## Cr₃N (space group #182), (0001) plane strained biaxially by -4.5%, remaining dimensions unchanged
HSE12s results
lowest optical phonon at the zone centre (negative if imaginary): 115.6 cm⁻¹

## CCr₂NTi₂ (space group #74)
r²SCAN results
density: 5.921 g/cm³
mean distance to the nearest neighbour: 1.987 Å
lattice constant a: 4.242 Å
lattice constant b: 4.244 Å
lattice constant c: 14.07 Å
mean distance from N to its 6 nearest neighbours: 2.083 Å